Within DFT (r2SCAN), the (11-20) surface plane of Li2Ba2PSb (space group P-6m2, no. 187) (7.0 Å thick film) is found to have a specific surface energy of 0.71 J/m².

O substituting for N (site 3 of 4) in In3N2P (space group P1) (1 in 8) was studied in MACE-MPA-0 (machine-learned potential), where its substitutional energy equals -2.71 eV.

The (1 0 0) surface plane of indium gallium phosphide (InGa2P3) (space group C2, no. 5) (11.8 Å thick film) was studied in WC (remark: doubtful: it includes the strain energy of another functional's geometry), where its specific surface energy equals 0.82 J/m².

The (1 1 0) surface plane of Sc-Fe-In compound Sc2FeIn (space group P4/mmm, no. 123) (9.0 Å thick film) was studied in WC (remark: doubtful), where its computed VBM–CBM gap equals 0.00 eV.